Simulation summary

NiSi2 [Fm-3m], randomly placed interstitial O atoms, 12.1 per 100 lattice sites, atoms at rest, averaged over directions | PBEsol + Kubo-Greenwood (remark: not checked against measurements; many defects may have changed form on relaxing; not fully relaxed) | ρ_res: 212 μΩ-cm | ratio of residual resistivity ρ0 to defect content: 18 μΩ cm per % of sites
δ-ZnCl2(100), reaction Zn(CH3CN)* + 2 Cl* → Zn vacancy + ZnCl2(CH3CN)(g) at a top Zn atom (originally bonded to 4 Cl), 1.82 nm² cell | RPBE//r2SCAN+rVV10 (remark: not checked against measurements) | desorption energy of the etching product: 0.74 eV
amorphous HfO2, one H2 molecule, at one cell's bottleneck, in a ring of 5 Hf and 5 O atoms, centred 0.88 Å from the nearest atom of the undisturbed glass, closest contact H to O 1.74 Å | r2SCAN+rVV10 (remark: a learned potential made the glass; bonds of the glass change; for the intact gas, which may also react with the glass) | distance covered in the barrier-crossing hop: 4.3 Å | maximum net host-atom displacement Δr_max for the jump: 0.2 Å | energy barrier for that single jump from its higher-energy side at coarser settings: 0.53 eV | energy barrier for that single jump from its lower-energy side at coarser settings: 0.55 eV
Sr3Au2 [#148], r²SCAN geometry | DFT-PBEsol | average Fermi velocity: 3.64 ×10⁵ m/s
a-Ru30Al45O25, quenched from the melt | DFT-PBEsol (remark: its elements have begun to separate, so it may depend on the cell's size; a learned potential made the glass) | typical O–O nearest-neighbor distance: 2.57 Å | typical O-to-nearest-Ru distance: 3.40 Å | typical O-to-nearest-Al distance: 1.78 Å | typical Ru–Ru nearest-neighbor distance: 2.54 Å | typical Ru-to-nearest-Al distance: 2.47 Å | typical Al–Al nearest-neighbor distance: 2.74 Å
a-Si3N4 surface bearing 4.3 NH2 groups and 4.3 NH groups per nm², reaction N-H* + Hf(OiPr)4 → N-Hf(OiPr)3* + iPrOH (Hf(OiPr)4 = tetraisopropoxohafnium) at a full inhibitor layer of acetic acid (bound by AcOH + NH2* → C2H3O2* + NH3; 4.3 per nm²), surface cell area 1.16 nm² | rev-vdW-DF2//r2SCAN+rVV10 (remark: not checked against measurements; crowded by its periodic images; its edge-sharing tetrahedra may be unusually reactive; one patch of a glass that a learned potential made; the slab has a lower form) | activation energy from the adsorbed state: 1.73 eV
one Re atom on free-standing graphene with a four-atom vacancy (one C plus its three nearest neighbours removed) whose 6 rim atoms each carry one H | RPBE on r2SCAN+rVV10 geometries (remark: not checked against measurements; a trap on the path costs more to leave; assumes that the spin changes freely; leaving the opening costs more) | through-plane migration barrier across the sheet from the landing site: 0.57 eV
CH2C(O)CHC(CH2)O adsorbate on Ni(111) | optB88-vdW//rev-vdW-DF2 (remark: the same calculation in rev-vdW-DF2 missed its lab check) | formation energy relative to CH4(g), H2O(g) and H2(g): 5.16 eV